With r2SCAN+D3(BJ), we obtain for monoclinic ZrW2MoSe7S (Pm) a D(E) averaged from about 0.4 eV below to about 0.4 eV above EF of 0.253 states/eV per atom and an excess enthalpy over a mechanical mixture of Pmm2 ZrW2MoS8 and Pmm2 ZrW2MoSe8 of 8.145 meV per atom. Calculations on a manganese-for-gold substitution (Mn_Au) in tetragonal Co2AuS4 (I41/amd) (1 in 4) with r2SCAN+rVV10 yield a D(E) averaged from about 0.4 eV below to about 0.4 eV above EF of 0.365 states/eV per atom, a spin polarisation in the vicinity of the Fermi level of 13.51 %, a M_tot per cell of 3.993 μB and a largest single-site spin moment (m_max) of 3.909 μB. With DFT-PBEsol, we obtain for a phosphorus-for-arsenic substitution (P_As) (site 1 of 2) in hexagonal Sc4As3Te (P63/mmc) (1 in 18) a D(E) averaged from about 0.4 eV below to about 0.4 eV above EF of 0.289 states/eV per atom. Calculations on Si substituting for Cu in T′-La2CuO4 (I4/mmm) (1 in 5) with optPBE-vdW yield a D(E) averaged from about 0.4 eV below to about 0.4 eV above EF of 0.175 states/eV per atom. Calculations on trigonal In3Al3N2As4 (P3m1) with v2-sregTM yield a D(E) averaged from about 0.4 eV below to about 0.4 eV above EF of 0.059 states/eV per atom. Calculations on hexagonal HfV6P4 (P-6m2) with TASK yield a D(E) averaged from about 0.4 eV below to about 0.4 eV above EF of 0.754 states/eV per atom. With DFT-PBEsol, we obtain for a neutral S vacancy in La2Nb2O5S2 (I4/mmm) (33-atom cell) a D(E) averaged from about 0.4 eV below to about 0.4 eV above EF of 0.355 states/eV per atom. Calculations on a cadmium-for-gold substitution (Cd_Au) in orthorhombic AuAg2 (Immm) (1 in 9) with DFT (r2SCAN) yield a D(E) averaged from about 0.4 eV below to about 0.4 eV above EF of 0.288 states/eV per atom.